Simulation summary

| Compound | Symmetry | System | Method | Result | observed |
|---|---|---|---|---|---|
| cesium rubidium lutetium fluoride (CsRb₂LuF₆) | P2₁/c | - | r2SCAN, of the electrons alone, at long wavelengths | n 1.433; birefringence magnitude 0.007 | - |
| KLiSeO₃ | Cc | - | DFT (LDA) | net magnetic moment μ 0.0 μB per atom | - |
| sodium barium telluride (Na₄BaTe₂) | R3m | - | r2SCAN+rVV10 | lowest principal plasma energy 0.04 eV; planar-surface α_s 67 %; LSPR quality factor −ε′/ε″ (λ = 1550 nm) 1.74; reflectivity R(λ = 1550 nm) 70 %; visible light transmission (VLT) at 10 nm film thickness 84 %; reflectance difference between polarizations at 1550 nm 60 points | - |
| Ac2MgSnO6 | P21/c | temperature: 300 | DFT-r2SCAN | four-phonon (4ph) share of scattering among the phonons responsible for heat transport at 300 K from the Peierls–Boltzmann equation in r2SCAN 11 %; cutoff MFP giving half of the total lattice thermal conductivity at 300 K by the BTE with the r2SCAN meta-GGA 53.3 nm | - |
| delta-LiAlO₂ | - | - | DFT-r2SCAN | ratio of coherence conductivity κ_c to total lattice thermal conductivity κ_L at 300 K (BTE with the r2SCAN functional) 4 %; lattice thermal conductivity anisotropy κ_max/κ_min at 300 K (r2SCAN) 1.1; minimum over directions of the r2SCAN lattice thermal conductivity (LTC) at 300 K 19.62 W/(m K); mean phonon Γ/ω (r2SCAN, 300 K) 4.4 %; max. principal κ_L (300 K, BTE, r2SCAN) 21.10 W/(m K); cutoff MFP giving half of the total lattice thermal conductivity at 300 K by the BTE with the r2SCAN meta-GGA 106.6 nm | - |
| LiAg(CO₃)₂ | P1̄ | - | r2SCAN+D4 | volume per atom 10 Å3/atom | - |
| Sr₂GeSe₄ | Ama2 | - | r2SCAN+rVV10 | net magnetic moment μ 0.0 μB per atom | - |
| La₃SiH₄ | P4/mmm | - | DFT-PBEsol | ρ(300 K) 56 μΩ cm | - |
| calcium lutetium bismuth oxide (Ca₂LuBiO₆) | R3̄ | - | r2SCAN+rVV10 | static relative permittivity 19 | - |
| RhAsO | P2₁3 | - | DFT-PBE | ρ 7.84 g/cc; energy relative to competing phases 40 meV/atom; atomization energy per atom 4.72 eV atom⁻¹ | - |
| intermetallic TiCoGa | P6̄2m | - | DFT-r2SCAN | volume per atom 13 Å3/atom | - |
| Sb₄Te₂Se | R3̄m | temperature: 300 | scattering in proportion to the density of states in LDA with spin-orbit coupling | Seebeck coefficient α (no doping, 300 K, 1/τ ∝ DOS) 51 μV K⁻¹ | - |
| Ti₃NH₄ | R3̄m | - | DFT-r2SCAN | volume per atom 8 Å3/atom | - |
| CaSiF₆ | R3 | - | DFT-r2SCAN | formation energy -3.7 eV atom⁻¹ | CaSiF6 (tetragonal): formation enthalpy = -2824 kJ/mol (298.15 K) |
| Zr2Zn3Ga3 | Fmmm | - | DFT-r2SCAN | formation energy -0.5 eV atom⁻¹ | - |
| lithium magnesium silicide (Li₂MgSi) | F4̄3m | - | the Wannier-Mott model (on r2SCAN's masses and permittivity) | Wannier exciton Bohr radius a_X 22.5 Å; Wannier–Mott exciton Rydberg energy Ry* 0.022 eV | - |